- Ti4CrGe3 (I4/mcm), (101) surface, 4.4 Å film: PBEsol ⟨dNN⟩ 2.502 angstrom, slab thickness between the outermost nuclei 3.115 angstrom, shortest interatomic distance 1.929 angstrom
- Sr4RhAu (P4/mmm): r2SCAN mean density of states in a window of roughly ±0.4 eV centred on EF 0.392 states/eV per atom
- MgHgSi2As4 (I-4), Sn substituting for As, 1 in 20: MS-PBEl (remark: doubtful: it includes the strain energy of another functional's geometry) substitution energy E_sub 1.61 eV
- HfPd9Sn2 (P4/mmm), Hf_Pd× (site 1 of 4), 24-atom cell, chemical potentials of the pure elements: PBEsol defect formation enthalpy ΔHf 1.87 eV
- NbMo3S2Se6 (P3m1), Va_Mo× (site 3 of 3), cell size N_atoms = 36: rev-vdW-DF2 mean density of states in a window of roughly ±0.4 eV centred on EF 0.446 states/eV per atom
- MgYSn2 (I-42m), Mg_Y× (12-fold site), cell size N_atoms = 32: mTASK mean density of states in a window of roughly ±0.4 eV centred on EF 0.212 states/eV per atom
- AgCr4AlS8 (F-43m), Ag_i×, 28-atom cell, chemical potentials of the pure elements: r2SCAN (remark: not the ground state) defect formation enthalpy ΔHf 2.40 eV
- Cs3ReO4 (Imm2), As_O (5-fold site), 25% As-doped: HSEsol total spin moment per cell 1 μ_B
- VMoFe2 (P4/mmm): PBEsol K0 269 GPa
- NbTi2SiC4 (P3m1): r2SCAN formation enthalpy -0.22 eV atom⁻¹
- InAlSb2 (R3m): r2SCAN cell parameter a 4.500 angstrom, lattice parameter c 44.13 angstrom
- TiSnS2Se2 (Cm): LDA (remark: doubtful: the average over energy may be far from the value at the Fermi level itself, and can even change the other way) mean density of states in a window of roughly ±0.4 eV centred on EF 0.318 states/eV per atom
- Y5Sc3As2P6 (R-3m): PBEsol K0 93 GPa
- Cd3SSeTe (Cc), (010) surface plane, film thickness 7.5 Å: PBEsol E_surf 0.28 J/m²
- Y2Ru3Cu (R-3m), Va_Ru×, cell size N_atoms = 24: LDA mean density of states in a window of roughly ±0.4 eV centred on EF 0.918 states/eV per atom
- Cs2LiAlCl6 (Fm-3m), Cd substituting for Al, 1 in 4: r2SCAN substitution energy E_sub 3.54 eV